DFT results

| crystal | symmetry | theory | theoretical E$_{g}$ [eV] |
|---|---|---|---|
| RbHI2 | I4/mcm | GW (G0W0@PBE) | 5.62 |